## fourth TS on the aqueous pathway for H3PO4-induced Ta–O bond cleavage in the TaO(OH)2–OTaO(OH)2 cluster representing Ta2O5, 6 further explicit waters, etchant at 1 mol/L, a path on which the metal first binds the new group; at this point: Ta-O breaks
B3LYP-D4/C-PCM results
Ta-O distance (bond to the leaving group): 2.884 Å
magnitude of the imaginary frequency: 47 cm-1